r²SCAN run on amorphous InGaZnO4 (cooled at 3 K/ps), Ga atom (bonded to 5 O at 1.86 to 2.08 Å), defect-free, quenched sample 7 (remark: such values missed their lab check; a learned potential made the glass) finished: nuclear quadrupole coupling constant C_Q of ⁷¹Ga = 19.5 MHz, asymmetry parameter η of the electric field gradient tensor = 0.40